DFT results

Within r²SCAN+rVV10, the reaction 4 PC8H18O3* → P2C16H34O5* + PC8H19O3* + PC8H17O3* + H2O* at a full inhibitor layer of octylphosphonic acid (bound by OctPO3H2 → PC8H18O3* + ½ H2; 5.0 per nm²) on clean TiN(100) (simulation cell cross-section 1.78 nm²) (remark: this method missed its lab check on layers' densities and losses; a higher saddle may lie on the way; other bonds change too; the saddle may be that of another motion) is found to have an activation barrier of 2.08 eV. The reaction CH3O3S* + H2O → MeSO3H + OH* at a full inhibitor layer of methanesulfonic acid (bound by MeSO3H → CH3SO3* + ½ H2; 5.7 per nm²) on bare (0001) face of ruthenium (simulation cell cross-section 1.57 nm²) was studied in optB88-vdW//r²SCAN+rVV10 (remark: r2SCAN+rVV10 missed its lab check on layers' densities and losses; the reference surface relaxed to a lower form), where its reaction energy (from the separated reactants to the adsorbed products) equals 0.12 eV, its reaction energy (from the separated reactants to the separated products) equals 1.34 eV and its desorption energy of the gaseous product equals 1.21 eV.